Computed values

Task: estimate the DD-RSH-CAM with spin-orbit coupling result for Al₂CuLiS₄ in I-4, #82.
Answer: calculated minimum direct energy gap less the fundamental gap with the dielectric-dependent range-separated hybrid DD-RSH-CAM 0.00 eV

Task: estimate the r2SCAN+rVV10 result for CdHgK₄Te₂ (01-15) in R-3m, #166 (remark: perhaps lowered by a distortion).
Answer: surface energy per unit area 0.29 J/m²